We ran ωB97X-D3(BJ) on gaseous Si(OH)(OMe)3 (name: hydroxytrimethoxysilane) and found that its shortest center-to-ligand Si-O distance is 1.627 angstrom, its maximum Si–O distance (central atom to ligand) is 1.637 angstrom, its O-Si-O bond angle (min.) is 107 degrees and its largest oxygen–silicon–oxygen bond angle is 114 degrees.
We ran PBE0-D3(BJ) on gaseous Si(OMe)3(O2CH) and found that its shortest centre–ligand Si–O bond length is 1.608 angstrom, its longest Si–O coordination distance at the Si center is 2.972 angstrom, its IAO charge on the central Si is 1.83 e and its atoms-in-molecules (AIM) charge of the central Si atom is 3.27 e.
We ran ωB97X-D3(BJ) on gaseous Si(OH)(OtBu)2 (name: bis(tert-butoxo)(hydroxo)silicon) and found that its shortest center-to-ligand Si-O distance is 1.638 angstrom, its maximum Si–O distance (central atom to ligand) is 1.657 angstrom, its O-Si-O bond angle (min.) is 108 degrees and its largest oxygen–silicon–oxygen bond angle is 109 degrees.
We ran ωB97X-D3(BJ) on gaseous Si(OH)3⁻ (singlet, anion of: trihydroxosilicon) and found that its shortest center-to-ligand Si-O distance is 1.722 angstrom, its maximum Si–O distance (central atom to ligand) is 1.759 angstrom, its O-Si-O bond angle (min.) is 93 degrees and its largest oxygen–silicon–oxygen bond angle is 103 degrees.
We ran ωB97X-D3(BJ) on gaseous Si(O)H(OH) (name: hydrido(hydroxo)oxosilicon) and found that its shortest center-to-ligand Si-O distance is 1.511 angstrom, its maximum Si–O distance (central atom to ligand) is 1.620 angstrom, its centre-to-ligand Si–H distance is 1.469 angstrom, its smallest H–Si–O valence angle is 105 degrees, its θ_max(H–Si–O) is 127 degrees and its O–Si–O angle is 128 degrees.